First-principles data

[HSE06 with spin–orbit coupling] interface of GaAs with MgS, strained to GaAs (110) (remark: this method failed a lab check: barrier for electrons): electron barrier from the first layer into the second = 0.534 eV